Calculated properties

| formula | space group | case | method | remark | result |
|---|---|---|---|---|---|
| Cs2AuCuTeSe | Cm | 1 + 1 superlattice | HSE06 | - | electron effective mass 0.39 m_0 |
| orthorhombic silicon disulfide | Ibam | - | GW (G0W0 from r²SCAN) | - | calculated band gap 5.03 eV |
| Al2Co2Pt2TaTi | P2/m | 2 + 2 superlattice | MACE-MPA-0 (machine-learned potential) | - | formation energy per atom -0.58 eV/atom |
| NbSSe | R-3m | 4 + 4 superlattice | r²SCAN+D3(BJ) | - | volume 21.0 A^3/atom |
| CaPt4Sb4Sr | P4mm | 1 + 1 superlattice | r2SCAN | - | volume 23.1 A^3/atom |
| As2HgP2Zn | R3m | 1 + 1 superlattice | PBEsol | - | formation energy per atom 0.14 eV/atom |
| CoFeGaGe | P4/mmm | 2 + 2 superlattice | PBEsol+DMFT | - | calculated band gap 0.00 eV |
| HfMn2Ta | P4/mmm | - | SCAN | - | electronic DOS in a window of about ±0.4 eV centered on the Fermi energy 0.672 states/eV per atom; degree of spin polarisation around EF -46.56 %; maximum site-projected spin moment 0.376 μ_B |
| indium nitride | P42/mnm | - | GW (G0W0 from HSE06) | doubtful: the result may have an error that comes from the set-up or the analysis | strong-absorption edge at α = 10 × 10⁴ cm⁻¹ 1.931 eV |
| AgAu2Bi2In | P-4m2 | - | PBEsol | - | formation energy per atom -0.02 eV/atom |
| PdPtSi | P4/nmm | - | HSE06 | - | calculated band gap 0.00 eV |
| Bi2OYb4 | I4/mmm | - | PBEsol | - | formation energy per atom -1.75 eV/atom |